Simulation summary

Cu (Fm-3m), cleavage through a sheet of Zr on Cu sites in the (100) plane, 3.92 Zr per nm² or 1 per 4 primitive cells of the plane, neutral cell, cut between atomic planes 1.79 Å apart by r²SCAN (remark: not checked against measurements) -> relaxed work of separation (both faces together) 3.12 J/m²
molybdenum (Mo) (Im3̄m), (100) cleavage through a layer of substitutional As on Mo sites, As areal density 2.52 nm⁻², i.e. 1 per 4 in-plane primitive cells, uncharged cell, interlayer spacing 1.58 Å at the cut by r²SCAN (remark: not checked against measurements; r2SCAN probably overstates the clean faces' magnetism) -> relaxed work of separation (both faces together) 5.78 J/m²